an estimate of Ce³⁺'s light (r2SCAN+U ΔSCF and a learned potential's force constants) gives beta-BaB4O7 an estimated Stokes shift of Ce³⁺ of 0.18 eV and an estimated width of each of Ce³⁺'s two emission bands at 300 K of 182 meV.
r2SCAN+rVV10 gives Gd3SnO (Pm-3m, No. 221) a largest atomic moment of 7.11 μB, a magnetisation of 0.00 T, a size of the spin polarisation at Fermi level of 0.00 % and a lead of parallel spins over the best other order of -21 meV per magnetic atom.
r²SCAN predicts that the (110) surface plane of Au9Ge2O8(NO3) (P1, No. 1) has a surface energy of 0.33 J/m2.
r2SCAN+rVV10 predicts that the (100) surface of Pb2TeO5 (C2/c) has a surface energy of 0.51 J/m2.